## Ga₂SiTe (space group I4̄2d)
HSE06+D3 results
calculated energy band gap: 1.38 eV

## TiSi2O6 (space group I-42d)
DFT-HSE06 results
calculated energy band gap: 6.21 eV